Calculated properties

| Crystal | Space group | Theory | Result | measured |
|---|---|---|---|---|
| Ca2SiO4 | P21/m | r2SCAN shifted to the HSE06 gap | photon energy hν at the 1 per micron onset of direct absorption 6.53 eV; computed absorption onset relative to the band gap 0.08 eV; photon energy hν at the 10 per micron onset of direct absorption 7.62 eV; α$_{dir}$(589 nm) 0.00 per μm; photovoltaic efficiency limit of a 0.5 μm film from direct optical transitions 0.0 % | - |
| monoclinic BiIn$_{4}$Te$_{2}$ | C2/m | r2SCAN+rVV10 | In 5s projected DOS at the Fermi level (states/eV per In atom) 0.15; In 5p projected DOS at the Fermi level (states/eV per In atom) 0.19; Bi 6s projected DOS at the Fermi level (states/eV per Bi atom) 0.027; Bi 6p projected DOS at the Fermi level (states/eV per Bi atom) 0.39; Te 5s projected DOS at the Fermi level (states/eV per Te atom) 0.035; Te 5p projected DOS at the Fermi level (states/eV per Te atom) 0.19 | - |
| monoclinic Ac$_{2}$LaP$_{4}$Th | P2/m | r2SCAN+rVV10 | imaginary part of the interband dielectric function at 0.5 eV 2.0; imaginary part of the interband dielectric function at 0.75 eV 0.35; imaginary part of the interband dielectric function at 1 eV 0.17; imaginary part of the interband dielectric function at 1.25 eV 0.28; imaginary part of the interband dielectric function at 1.5 eV 1.6; imaginary part of the interband dielectric function at 2 eV 6.4 | - |
| LaFeCuSi2 | I-4m2 | r²SCAN | density of states at the Fermi level 0.46 per eV per atom | - |
| monoclinic Ba$_{3}$MoO$_{9}$Sn$_{2}$ | C2/m | r2SCAN+U shifted to the HSE06 gap | computed absorption onset relative to the band gap 1.49 eV; photon energy hν at the 10 per micron onset of direct absorption 3.96 eV; α$_{dir}$(589 nm) 0.0080 per μm; photovoltaic efficiency limit of a 0.5 μm film from direct optical transitions 2.1 % | - |
| monoclinic NH$_{4}$SCN | P2$_{1}$/c | r2SCAN+rVV10 shifted to the HSE06 gap | refractive index at 589 nm in a direction 24° from the a axis 1.59; refractive index at 589 nm at 17° to the c axis 1.89; b-axis refractive index at 589 nm 1.90 | refractive index 1.685 (at 589 nm, middle principal value, 298 K) |
| RbSrBeBr5 | C2/c | r2SCAN+rVV10 | closest Be–Br contact distance 2.20 Å; closest Sr–Br contact distance 2.89 Å; closest Rb–Br contact distance 3.23 Å | - |
| tetragonal Nb$_{5}$Sb$_{2}$Ti | P$\bar{4}$m2 | r²SCAN | closest Ti–Nb contact distance 2.62 Å; shortest Nb–Nb distance 2.64 Å; closest Nb–Sb contact distance 2.92 Å | - |
| monoclinic InMg$_{2}$Pt$_{2}$ | C2/c | r²SCAN | V/N 18.5 Å^3/atom | - |
| monoclinic Br$_{6}$GaRb$_{2}$Y | P2$_{1}$/c | r2SCAN+rVV10 | rubidium 4p occupation number per atom 6.0; occupied Rb 4p band center relative to the valence band maximum -9.96 eV; yttrium 4d occupation number per atom 1.7; gallium 4s occupation number per atom 1.9; occupied Ga 4s band center relative to the valence band maximum -2.83 eV; gallium 4p occupation number per atom 0.9 | - |
| tetragonal CuGa$_{4}$Y$_{2}$Zn$_{3}$ | P$\bar{4}$m2 | r²SCAN | gallium 4s occupation number per atom 1.3; normalized first moment of the occupied Ga 4s projected density of states about E$_{F}$ -6.80 eV; gallium 4p occupation number per atom 2.8; normalized first moment of the occupied Ga 4p projected density of states about E$_{F}$ -3.08 eV | - |
| monoclinic KNNa | C2/m | HSE | computed band gap E$_{g}$ 0.00 eV | - |
| YAlGeO5 | Pbam | r²SCAN | avg. Bader vol. (Y) 12.0 Å³; avg. Bader vol. (Al) 3.1 Å³; avg. Bader vol. (Ge) 7.1 Å³; avg. Bader vol. (O) 12.5 Å³ | - |
| trigonal F$_{6}$H$_{6}$HfO$_{2}$ | P$\bar{3}$m1 | r2SCAN+rVV10 shifted to the HSE06 gap | zero-frequency electronic refractive index 1.37; electronic part of the relative permittivity (ε$_{el}$) 1.87; optical constant n at 589 nm 1.37; birefringence in the long-wavelength limit 0.027; optical anisotropy Δn (589 nm) 0.028; ν$_{d}$ 94 | - |
| cubic CaO$_{6}$Ra$_{2}$Ru | Fm$\bar{3}$m | r²SCAN | Ru-site μ$_{spin}$ magnitude (incl. SOC) 1.05 μ_B | - |
| orthorhombic GeInSr$_{2}$ | Amm2 | r²SCAN | bulk modulus K 36 GPa | - |